quartz (silicon(IV) oxide) (P3221), P atom occupying a Si lattice site neighboring a Sn atom occupying a Si lattice site, charge +1, atom: O with 1 P at 1.52 Å and 1 Sn at 1.98 Å, 1.5 Å from the defect by PBEsol ΔSCF on r2SCAN geometries (remark: such values missed their lab check) => O 1s BE shift vs. pristine crystal 1.75 eV
O at the Σ3 (112)[1-10] symmetric tilt grain boundary in bcc Mo, one solute atom per 0.73 nm² by RPBE (remark: only its sign in r2SCAN was checked against measurements) => free-surface minus interface segregation energy per solute atom (Rice-Wang, negative = embrittling), with the most stable site on either fracture surface -2.79 eV
gas-phase protolysis Mo(CH2CHCH2)Cp(CO)2 + HCl → MoCpCl(CO)2 + CH3CHCH2 by transition-state theory with Eckart tunneling on PW6B95-D3(BJ)//ωB97X-D3(BJ) (remark: the same calculation in ωB97M-V missed its lab check on rates) => log10(k∞/cm³ molecule⁻¹ s⁻¹) at 100 °C -26.0, log10(k∞/cm³ molecule⁻¹ s⁻¹) at 200 °C -23.3, log10(k∞/cm³ molecule⁻¹ s⁻¹) at 300 °C -21.5, log10(k∞/cm³ molecule⁻¹ s⁻¹) at 400 °C -20.3
In-Zn-O in the amorphous phase (In:Zn at. ratio 1:3), O atom (bonded to 1 In and 3 Zn; 3.49 Å from the defect) at an O vacancy (charge +2; the missing O was bonded to 1 In and 3 Zn; nearest metals Zn at 2.1 Å, In at 2.2 Å, Zn at 2.3 Å, Zn at 2.4 Å and In at 3.4 Å) by LAK on r2SCAN geometries (remark: such values missed their lab check; a learned potential made the glass; includes a lasting rearrangement of the glass) => nuclear quadrupole coupling constant C_Q of ¹⁷O 2.33 MHz
MoSi2 (I4/mmm), slip by [100] on (011), between atomic planes 0.97 Å apart, under 2% tensile biaxial strain in the plane by LDA on r2SCAN geometries (remark: not checked against measurements) => unstable stacking-fault energy, relaxed only along the normal 1901 mJ/m²
wurtzite GaN alloyed with Ca and Hf at 8.33% and 8.33% of the cation sites, respectively, stress-free, one quasi-random Ga40Ca4Hf4N48 cell by r2SCAN (remark: not checked against measurements) => static dielectric constant perpendicular to c at fixed strain 10.37, κ33 (static, fixed strain) 12.35
cubic RhAl (rhodium aluminide) (Pm-3m), B interstitial migration by r2SCAN+rVV10 + harmonic transition-state theory on rescaled r2SCAN geometries and vibrations (remark: not checked against measurements; most of the impurity would be trapped at vacancies, so a measured diffusivity would be lower) => log10 of the diffusion coefficient in m²/s at 100 °C -15.9, log10 of the diffusion coefficient in m²/s at 400 °C -11.7, log10 of the diffusion coefficient in m²/s at 800 °C -9.7, Arrhenius activation energy Ea of diffusion at 400 °C 0.71 eV, common logarithm of the diffusion frequency factor D₀ in m²/s at 400 °C -6.4
hydroxylated α-Al2O3(0001) with 15.3 bridging OH/nm², reaction O-MoF5* + H2O → O-MoF4(OH)* + HF (co-reactant's ligand exchange; following O-H* + MoF6 → O-MoF5* + HF; the grafted Mo is bonded to one O of the surface), 1.37 nm² cell by r2SCAN+rVV10 (remark: the saddle may be that of another motion) => ZPE shift of the forward reaction barrier, from the adsorbed state 0.03 eV, zero-point vibrational contribution to the energy of the activated complex, relative to the separated reactants 0.12 eV
amorphous InGaZnO_x (In/Ga/Zn molar ratio 3/1/2), metal atom (of those within 4 Å) whose 1s level changes most at an O vacancy (charge +2) by LAK on r2SCAN geometries (remark: such values missed their lab check; a learned potential made the glass; some sites include a lasting rearrangement of the glass) => absolute ⁶⁷Zn C_Q (mean of 9 sites where that metal is Zn) 39.9 MHz, minimum magnitude of the ⁶⁷Zn quadrupolar coupling constant C_Q over 9 sites where that atom is Zn 19.1 MHz, upper end of the range of ⁶⁷Zn C_Q magnitudes across 9 sites occupied by zinc 55.3 MHz, 1σ variation over 9 Zn sites in the unsigned ⁶⁷Zn NMR quadrupolar coupling C_Q 13.3 MHz, size of the quadrupole coupling C_Q of ⁶⁷Zn (mean over the 5 sites where it's bonded to 3 O) 49.4 MHz, size of the quadrupole coupling C_Q of ⁶⁷Zn (mean over the 4 sites where it's bonded to 4 O) 27.9 MHz
O interstitial in an electrode/dielectric/electrode stack of amorphous ZrO2 between TiN(001), 1.9 Å from the electrode's outer plane at interface 1, 8.6×10¹³ per cm² by PBEsol (remark: one site in one model; includes another atom's leaving its site; includes a wider rearrangement of the stack; far spins add noise; not checked against measurements) => defect formation energy at the electrode Fermi level, referenced to O2 molecules -5.88 eV
an O vacancy near the interface of amorphous HfO2 on amorphous InGaZnO4, 1.9 Å into the amorphous HfO2 from interface 1, total charge +2, reaction: H in the O vacancy + H on a nearby anion → the vacancy + H2 by HISS + transition-state theory with a kT/h prefactor (remark: one path at one site in one model; not checked against measurements) => log10 of the reverse-reaction rate per second with zero-point vibrational energy correction, 125 °C 6.9, log10 of the reverse-reaction rate per second with zero-point vibrational energy correction, 400 °C 9.6
O at an interstitial site in amorphous In-Zn oxide (In:Zn = 1:2 at. ratio), at a site where it rests at charge 0 as a peroxide ion, with O bonded to Zn at 1.94 Å, In at 2.29 Å, In at 2.55 Å, and O bonded to Zn at 1.99 Å, In at 2.18 Å by r2SCAN (remark: a learned potential made the glass; not checked against measurements, and a related check on crystals missed; the RPA puts such levels lower in energy; one site in one model) => (0/2-) CTL below the CBM 0.96 eV
H-terminated Si(100)-(2×1), one H per surface dimer atom, reaction Si-H* + aniline → Si-NHPh* + H2, 1.18 nm² cell by r2SCAN+rVV10 (remark: this method missed its lab check on barriers; a lower path may exist) => activation barrier from the adsorbed state 1.75 eV, saddle-point energy relative to the isolated reactants 1.37 eV
Cu on Ru's site in amorphous Ru37Ta37N26, mean over sites by r2SCAN (remark: not checked against measurements; a learned potential made the glass; only 2 sites gave a value; sites were chosen for an easy hop of the host's atom) => barrier to jump into a neighbouring Ru vacancy 0.78 eV
a bilayer of α-In2Se3-type Ga2S3 (fourfold side down) on α-In2Se3-type Ga2S3 (fourfold side up) in AcBbA BaAcB stacking, sites lettered from the bottom, anions in capitals by HSE06 on r2SCAN+rVV10 geometries (remark: not checked against measurements) => theoretical band gap 2.65 eV
Ru-substituted Pt(111) (one host atom replaced in the top layer) by BEEF-vdW on rescaled rev-vdW-DF2 geometries (remark: the same calculation in rev-vdW-DF2 missed its lab check on pure metals) => substitution energy of Ru for Pt relative to bulk Ru and bulk Pt 0.71 eV, energy change on moving the impurity to this site from an equivalent site 4.6 Å below the surface 0.65 eV